DFT results

In5GaP4As2 (P3m1) | DFT-PBEsol | elastic tensor component C44: 27.66 GPa | νH: 0.290 | estimated Vickers hardness (empirical correlation): 4.730 GPa | longitudinal sound speed in the polycrystalline material: 4.601 km s⁻¹ | polycrystalline transverse sound velocity: 2.504 km s⁻¹ | Debye temperature from elastic constants: 282.8 K
InCdRbF₆ (P312) | SevenNet-l3i5 (machine-learned potential) | elastic tensor component C44: 10.00 GPa | νH: 0.325 | longitudinal sound speed in the polycrystalline material: 3.217 km s⁻¹ | polycrystalline transverse sound velocity: 1.639 km s⁻¹ | Debye temperature from elastic constants: 201.0 K
BeZnSi₂Bi₄ (I4̄) | PET-MAD-S 1.6 (machine-learned potential) | elastic tensor component C44: 33.12 GPa | νH: 0.265 | longitudinal sound speed in the polycrystalline material: 3.412 km s⁻¹ | polycrystalline transverse sound velocity: 1.929 km s⁻¹ | Debye temperature from elastic constants: 207.8 K
SnCa₆O₈ (Fm3̄m) | DFT-PBEsol | elastic tensor component C44: 66.33 GPa | νH: 0.235 | longitudinal sound speed in the polycrystalline material: 7.220 km s⁻¹ | polycrystalline transverse sound velocity: 4.248 km s⁻¹ | Debye temperature from elastic constants: 578.0 K
BaB₂HfO₆ (R3̄) | MACE-MPA-0+D3(BJ) (machine-learned potential) | elastic tensor component C44: 26.32 GPa | νH: 0.312 | longitudinal sound speed in the polycrystalline material: 5.329 km s⁻¹ | polycrystalline transverse sound velocity: 2.786 km s⁻¹ | Debye temperature from elastic constants: 393.6 K
Zn₅STe₄ (R3m) | PET-MAD-S 1.6 (machine-learned potential) | elastic tensor component C44: 23.37 GPa | νH: 0.282 | longitudinal sound speed in the polycrystalline material: 3.970 km s⁻¹ | polycrystalline transverse sound velocity: 2.186 km s⁻¹ | Debye temperature from elastic constants: 242.7 K
SnFeRuZr (F4̄3m) | DFT (LDA) | elastic tensor component C44: 101.9 GPa | νH: 0.290 | longitudinal sound speed in the polycrystalline material: 5.950 km s⁻¹ | polycrystalline transverse sound velocity: 3.234 km s⁻¹ | Debye temperature from elastic constants: 432.7 K
RuNbVTa (P4mm) | MACE-MPA-0 (machine-learned potential) | elastic tensor component C44: 51.88 GPa | νH: 0.360 | longitudinal sound speed in the polycrystalline material: 5.380 km s⁻¹ | polycrystalline transverse sound velocity: 2.513 km s⁻¹ | Debye temperature from elastic constants: 334.5 K